Computed values

Formula	Space group	System	Theory	Remark	Change in the relaxed work of separation per Ru atom (its segregation energy from the crystal to the new surface, negative if it embrittles) [eV]	Relative change in the relaxed work of separation (from the pure crystal's) [%]
iridium	Fm$\bar{3}$m, No. 225	decohesion at a (111) layer of ruthenium atoms substituting for iridium, 3.91 Ru atoms/nm² (1 per 4 primitive surface cells), charge-neutral supercell, cleaved between atomic layers 2.22 Å apart	r²SCAN+rVV10 on r²SCAN geometries	the same calculation in r2SCAN missed its lab check; may be of another magnetic state	0.23	2.5